Simulation summary

compound	case	functional	remark	result
the Σ51 (117)[1-10] symmetric tilt grain boundary in rock-salt TiC	-	DFT-r2SCAN	not checked against measurements	separation energy 2.55 J m-2
Σ11 (77-1)/(-5-57)[1-10] asymmetric tilt grain boundary in diamond-cubic Ge	-	DFT-HSE06	not checked against measurements; a lower structure may exist; may depend on the cell's size	separation energy 1.94 J m-2
Σ19(331)[1-10] symmetric tilt GB in bcc Ta	-	DFT-r2SCAN	not checked against measurements; may depend on the cell's size	separation energy 4.28 J m-2
(11-24)[1-100] symmetric tilt grain boundary in hcp Hf	-	DFT-PBEsol	not checked against measurements; a lower structure may exist; the work of separation may be too high; may not be converged; may depend on the cell's size; the boundary is a wide layer	separation energy 3.82 J m-2
(001) twin boundary in monoclinic ZrO2	-	DFT-r2SCAN	not checked against measurements; may depend on the cell's size	separation energy 2.76 J m-2
fcc Ir(001) junction with an F areal density of 6.8 × 10¹⁸ m⁻² between the two Ir leads	stack given from the bottom upwards, close-packed rows aligned	DFT-r2SCAN	this method missed its lab check; an idealized interface; the parted faces rebuild; a lower structure may exist	work of separation W_sep at the weakest plane 3.40 J m-2
14.3 O atoms/nm² at the interface between CsCl-type RhAl(110) and CsCl-type RhAl(110)	stack given from the bottom upwards, close-packed rows aligned	RPBE	the same calculation in r2SCAN missed its lab check; an idealized interface; the parted faces rebuild	work of separation W_sep at the weakest plane 1.02 J m-2
Mo-Mo contact between bcc (110) faces with interfacial C at 12.5 at/nm²	stack given from the bottom upwards, close-packed rows aligned	DFT-r2SCAN	this method missed its lab check; an idealized interface; the parted faces rebuild; a lower structure may exist	work of separation W_sep at the weakest plane 4.93 J m-2
(221)[1-10] symmetric tilt grain boundary in MoSi2 with the C11b structure	-	DFT-PBEsol	not checked against measurements	separation energy 3.44 J m-2
the Σ9 (221)[1-10] symmetric tilt grain boundary in CsCl-type NiAl	-	RPBE	not checked against measurements; a lower structure may exist; the cut leaves faces that lie above the crystal's plain ones	separation energy 3.27 J m-2
(10-15) TB in WC-type TaN	-	RPBE	not checked against measurements	separation energy 3.67 J m-2
Σ41 (443)[1-10] symmetric tilt grain boundary in diamond-cubic Si	-	DFT-PBEsol	not checked against measurements	separation energy 2.80 J m-2